ordered Hf₀.₂₅Zr₀.₂₅Ti₀.₅N (Pmm2) by PET-MAD-S 1.6 (machine-learned potential) => shear modulus (VRH average) 180.7 GPa, Hill Young's modulus E_H 433.0 GPa, isotropic Poisson ratio (VRH) 0.198, polycrystalline longitudinal elastic wave velocity v_l 7.650 km s⁻¹, isotropic aggregate V_S 4.694 km s⁻¹, Debye temperature (elastic) 700.8 K
AlRhF₆ (R-3) by RPA@r2SCAN => ΔH_f -2.67 eV per atom
La4Au2O (I4/mmm) by MACE-MPA-0 (machine-learned potential) => ΔH_f -1.30 eV per atom
Cd2MnTe3 (P63mc) by HISS (remark: not the ground state) => orientationally averaged effective hole mass (harmonic average) 0.307 m_0, max. atomic spin moment m_s 4.727 μ_B
PbSiGe6 (I-4) by DFT (PBEsol) (remark: without LO-TO splitting) => highest-frequency Γ mode without LO–TO splitting 353 cm⁻¹
ZrTi₂O (Cmmm) by hybrid DFT (HSE06) => ΔH_f -1.51 eV per atom
GaIn₆P₂As₅ (R3m) by DFT (PBEsol) => lowest ω_opt(Γ) (< 0 if imaginary) 26.05 cm⁻¹
PbCd3Se3Te (Pmm2), -3% biaxial strain in the (010) plane by DFT (PBEsol) (remark: without LO-TO splitting) => highest-frequency Γ mode without LO–TO splitting 189 cm⁻¹
Ba₂HfS₄ (I4/mmm), (001) plane strained biaxially by -1.5% by DFT (PBEsol) (remark: doubtful) => relative permittivity ε_r (electronic contribution, averaged over directions) 7.574, directionally averaged long-wavelength refractive index 2.752
Ag₂SiTe₃ (Imm2) by DFT (PBEsol) => volume per atom 29.5 Å³/atom
Hg5ZnSe2Te4 (P3m1) by MACE-MPA-0 (machine-learned potential) => ΔH_f -0.24 eV per atom
InVO4 (Cmcm), +2.25% shear strain between [010] and [001] by SOGGA11-X => calculated band gap E_g 6.99 eV
Zr₂CrMn₂Fe (C2/m) by DFT (PBEsol) (remark: doubtful) => compression modulus 178 GPa
Rh₂ZnAl (Fm-3m) by HISS (remark: without LO-TO splitting) => highest-frequency Γ mode without LO–TO splitting 306 cm⁻¹
CaMgPd₂Ga₂ (P-3m1) by WC => D(E) averaged from about 0.2 eV below to about 0.2 eV above E_F 0.408 states/eV per atom
TaNbMo₂C₃ (R3m) by hybrid DFT (HSE06) => D(E) averaged from about 0.2 eV below to about 0.2 eV above E_F 0.381 states/eV per atom
Y3Sc3RhSi2 (P-62m) by DFT (PBEsol) => stiffness matrix element C33 121.9 GPa, stiffness matrix element C44 62.78 GPa, isotropic Poisson ratio (VRH) 0.276, polycrystalline longitudinal elastic wave velocity v_l 5.483 km s⁻¹, isotropic aggregate V_S 3.048 km s⁻¹, Debye temperature (elastic) 362.0 K
CsK₂AgO₂ (I4/mmm) by DFT (PBEsol) (remark: without LO-TO splitting) => highest-frequency Γ mode without LO–TO splitting 514 cm⁻¹
AgTlSe₂ (R-3m) by DFT (PBEsol) => ΔH_f -0.15 eV per atom
LaGaSeS (Pm) by DFT (r2SCAN) => effective mass of electrons 0.49 m_0
Bi2STeBr2 (P3m1) by DD-RSH-CAM => calculated lowest direct bandgap 1.878 eV
AlSiCN (P3m1), +3% biaxial strain in the (11-20) plane, other dimensions held by HSE12s => calculated band gap E_g 4.14 eV
Li₁₂Bi₃Sb (Pm-3m) by DFT (PBEsol) => mean phonon thermal conductivity κ_ph at a temperature of 300 K 2.045 W m-1 K-1, average lattice thermal conductivity of the isotopically pure crystal at 300 K 2.055 W m-1 K-1
CsHO (Cmc2₁), in the unit cell of FrHO by DFT (PBEsol) (remark: without LO-TO splitting) => highest-frequency Γ mode without LO–TO splitting 3365 cm⁻¹
Cu₃AsS₄ (Pmn2₁), (100) plane strained biaxially by -0.5% by DFT (r2SCAN) => distance from sulfur to the furthest atom in its first coordination sphere 2.303 Å, out-of-plane strain normal to (100) 0.413 %
ordered Hg₀.₂₅Cd₀.₇₅Se₀.₂₅Te₀.₇₅ (P3m1) by r2SCAN50+SOC => calculated lowest direct bandgap 2.553 eV
CoAl₇ (P2/m), in the unit cell of AgAl₇ by PBEsol+DMFT => calculated band gap E_g 0.00 eV
Mn₂CoAl (F-43m), (110) in-plane biaxial strain of +3%, no out-of-plane cell relaxation by DFT (PBEsol) (remark: doubtful) => lowest ω_opt(Γ) (< 0 if imaginary) 226.1 cm⁻¹
Mo₄RhPt₃ (Amm2) by DFT (r2SCAN) => ΔH_f -0.33 eV per atom
Rb2TeBr4I2 (C2/m) by DFT (LDA) => relative permittivity ε_r (electronic contribution, averaged over directions) 4.460, directionally averaged long-wavelength refractive index 2.112
NaBaSF (P4/nmm) by DFT (PBEsol) => lowest ω_opt(Γ) (< 0 if imaginary) 70.43 cm⁻¹, relative permittivity ε_r (electronic contribution, averaged over directions) 3.823, directionally averaged long-wavelength refractive index 1.955, birefringence n_∥ − n_⊥ relative to the optic axis -0.082
TiSiO₄ (F-43m), (001) in-plane biaxial strain of +3%, no out-of-plane cell relaxation by DFT (LDA) => calculated band gap E_g 3.53 eV